Calculated properties

Task: estimate the r²SCAN result for Cu2Cr3TaS8 (space group Pm).
Answer: Cu 3d PDOS at EF (states/eV/Cu atom) 0.23, Cr 3d PDOS at EF (states/eV/Cr atom) 0.10, Ta 5d PDOS at EF (states/eV/Ta atom) 0.33 and S 3p PDOS at EF (states/eV/S atom) 0.16

Q: What does r²SCAN give for Sc6Bi2As (space group P-62m, No. 189)?
A: The Sc 3d PDOS at EF (states/eV/Sc atom) is 0.68, the Bi 6s PDOS at EF (states/eV/Bi atom) is 0.012, the Bi 6p PDOS at EF (states/eV/Bi atom) is 0.087, the As 4s PDOS at EF (states/eV/As atom) is 0.012 and the As 4p PDOS at EF (states/eV/As atom) is 0.040.

Task: estimate the r²SCAN result for CNTS (Cu2NiSnS4) (space group C2, No. 5).
Answer: Cu 3d PDOS at EF (states/eV/Cu atom) 0.066, Ni 3d PDOS at EF (states/eV/Ni atom) 0.36, Sn 5s PDOS at EF (states/eV/Sn atom) 0.005, Sn 5p PDOS at EF (states/eV/Sn atom) 0.029 and S 3p PDOS at EF (states/eV/S atom) 0.064

Task: estimate the r²SCAN result for HfTiAs2Te2 (space group Imm2, No. 44).
Answer: Hf 5d PDOS at EF (states/eV/Hf atom) 0.12, Ti 3d PDOS at EF (states/eV/Ti atom) 0.21, As 4s PDOS at EF (states/eV/As atom) 0.004, As 4p PDOS at EF (states/eV/As atom) 0.069, Te 5s PDOS at EF (states/eV/Te atom) 0.001 and Te 5p PDOS at EF (states/eV/Te atom) 0.11

Task: estimate the r²SCAN result for HfZrTiNi2Pd2As4 (space group Pm, No. 6).
Answer: Hf 5d PDOS at EF (states/eV/Hf atom) 0.18, Zr 4d PDOS at EF (states/eV/Zr atom) 0.22, Ti 3d PDOS at EF (states/eV/Ti atom) 0.37, Ni 3d PDOS at EF (states/eV/Ni atom) 0.16, Pd 4d PDOS at EF (states/eV/Pd atom) 0.074 and As 4s PDOS at EF (states/eV/As atom) 0.005

Task: estimate the r²SCAN result for Zr8C5N3 (space group R-3m).
Answer: Zr 4d PDOS at EF (states/eV/Zr atom) 0.31, C 2p PDOS at EF (states/eV/C atom) 0.13 and N 2p PDOS at EF (states/eV/N atom) 0.12

Q: What does r²SCAN give for VFeAs2 (space group Pmc21, No. 26)?
A: The V 3d PDOS at EF (states/eV/V atom) is 0.65, the Fe 3d PDOS at EF (states/eV/Fe atom) is 0.63, the As 4s PDOS at EF (states/eV/As atom) is 0.013 and the As 4p PDOS at EF (states/eV/As atom) is 0.11.

Q: What does r²SCAN give for Ti3Ni2Pd (space group P4/mmm, No. 123)?
A: The Ti 3d PDOS at EF (states/eV/Ti atom) is 0.89, the Ni 3d PDOS at EF (states/eV/Ni atom) is 0.54 and the Pd 4d PDOS at EF (states/eV/Pd atom) is 0.27.

Q: What does r²SCAN give for Sc3Mg12Ag (space group P4/mmm, No. 123)?
A: The Sc 3d PDOS at EF (states/eV/Sc atom) is 1.52 and the Ag 4d PDOS at EF (states/eV/Ag atom) is 0.032.

Task: estimate the r²SCAN result for BaIn3 (space group Cmcm, No. 63).
Answer: Ba 5d PDOS at EF (states/eV/Ba atom) 0.48, In 5s PDOS at EF (states/eV/In atom) 0.066 and In 5p PDOS at EF (states/eV/In atom) 0.25

Task: estimate the r²SCAN result for Zr2TaZn (space group Pmmm).
Answer: Zr 4d PDOS at EF (states/eV/Zr atom) 0.85, Ta 5d PDOS at EF (states/eV/Ta atom) 0.89 and Zn 3d PDOS at EF (states/eV/Zn atom) 0.014

Q: What does r²SCAN give for ScRhIrSn (space group I-4m2, No. 119)?
A: The Sc 3d PDOS at EF (states/eV/Sc atom) is 0.23, the Rh 4d PDOS at EF (states/eV/Rh atom) is 0.22, the Ir 5d PDOS at EF (states/eV/Ir atom) is 0.18, the Sn 5s PDOS at EF (states/eV/Sn atom) is 0.022 and the Sn 5p PDOS at EF (states/eV/Sn atom) is 0.17.